Calculated properties

compound  space group  method  calculated bandgap energy [eV]
vacancy-ordered double perovskite TiRb2Br6  -  HSE06  2.60
rhombohedral Ca2PI  R-3m, rhombohedral  HSE06  2.35
rhombohedral InYSe2  R-3m, rhombohedral  DD-r2SCANH with spin-orbit coupling  1.40